Computed values

We ran DFT (PBEsol) on a N-for-O substitution (site 1 of 2) in tetragonal Cs3TaO8 (cesium tantalum oxide) [I-42m] (1 in 16) and found that its net spin moment of the cell is 1 μB and its largest spin moment on one atom is 0.432 μB.
When a neutral W vacancy defect (site 1 of 2) in monoclinic W2MoS6 (tungsten molybdenum sulfide) [Cm] (27-atom cell) is calculated with PBE+D3(BJ), the mean outward shift of the defect site's first shell of neighbours is -0.008 Å and the largest shift of a host atom is 0.077 Å.
We ran PET-MAD-S 1.6 (machine-learned potential) on monoclinic Al12Sb3PAs8 [Cm] and found that its formation energy is -0.5 eV per atom.
We ran DFT (PBEsol) on the (110) facet of rock-salt hafnium(IV) carbide (9.7 Å film) and found that its density of states within about 0.2 eV of the Fermi level is 0.313 states/eV per atom.